Cu2 Mo1 Ni1(110) surface (P4mm, No. 99), 9.1 Å thick film by r2SCAN+rVV10 -> E_vac − EF 4.51 eV
Cr1 Ga1 Se3 (P2_1/m, No. 11) by rVV10 -> E_f -0.46 eV atom⁻¹
Ti4CuAl3 (P4/mmm) by BEEF-vdW -> density of states within about 0.4 eV of the Fermi energy 0.921 states/eV per atom
Ca1 O6 Ru1 Zn3 (R-3c, No. 167) by DFT-r2SCAN -> E_f -1.54 eV atom⁻¹
Pd2 Sc3 (P4/mbm, No. 127) by DFT (LDA) -> calculated Eg 0.00 eV
Bi4 Pt2 Rh1 (C2/m, No. 12), point defect Bi_Rh^×, 28-atom supercell, referenced to the pure elements by r2SCAN+SOC (remark: doubtful: it includes the strain energy of another functional's geometry) -> defect formation enthalpy ΔHf 2.28 eV
La2MoO6 (I41/acd), Co substituting for Mo, 1 in 4 by DFT-PBEsol -> substitutional energy 7.59 eV
ordered MgZr0.5Ti0.5 (P4mm, No. 99) by SCAN+rVV10 (remark: doubtful: it includes the strain energy of another functional's geometry) -> E_f 0.02 eV atom⁻¹
Ga3Al2PAs4 (Cm), (010) surface, 6.0 Å film by DFT-HSE06 -> calculated Eg 0.94 eV
HgBa2CuO4 (P4/mmm), neutral Li interstitial, 32-atom cell, from the pure elements by vdW-DF-cx (remark: doubtful: it includes the strain energy of another functional's geometry) -> defect formation enthalpy ΔHf -0.86 eV
ordered Sn0.5Ge0.5 (R3m, No. 160), point defect V_Ge^× (site 1 of 4), simulation box of 32 atoms by vdW-DF2 -> density of states within about 0.4 eV of the Fermi energy 0.191 states/eV per atom
Br3 Cl1 Ge1 Rb2 (Immm, No. 71) by PET-MAD-S 1.6 (machine-learned potential) -> mean atomic volume 35.1 Å³/atom
Au1 In1 Mg1 (F-43m, No. 216), point defect Ag_In, 1 of 16 replaced by OFR2 (remark: doubtful: it includes the strain energy of another functional's geometry) -> substitutional energy 0.69 eV
B1 Mg3 N3 (P4/mmm, No. 123), point defect Pb_B, 1 of 8 replaced by DFT-HSE06 -> calculated maximum gap around the Fermi energy 1.405 eV, calculated energy of the lowest unoccupied state relative to the highest occupied state 0.000 eV, cell spin magnetic moment 1 μB, highest spin moment of any atom 0.255 μB
RuO2 (P42/mnm), Br substituting for O, 1 in 16 by SevenNet-l3i5 (machine-learned potential) -> substitutional energy 2.94 eV
Pt1 Sn4(101) surface (P4/nbm, No. 125), 8.5 Å thick film by DFT-r2SCAN -> density of states within about 0.2 eV of the Fermi energy 0.319 states/eV per atom